Calculated properties

rhombohedral VCuF6 (space group R-3) | PET-MAD-S 1.6+D3(BJ) (machine-learned potential) | shear modulus (Hill average): 17.09 GPa | Young's modulus (Hill average): 44.65 GPa | elastic constant C11: 56.31 GPa | elastic constant C12: 18.43 GPa | elastic constant C13: 31.55 GPa | elastic constant C33: 83.92 GPa
tetragonal Ca2RbCsAs2 (space group P4mm) | PET-OMat-S (machine-learned potential) | shear modulus (Hill average): 10.46 GPa | Young's modulus (Hill average): 26.70 GPa | elastic constant C11: 41.53 GPa | elastic constant C12: 7.46 GPa | elastic constant C13: 12.82 GPa | elastic constant C33: 30.54 GPa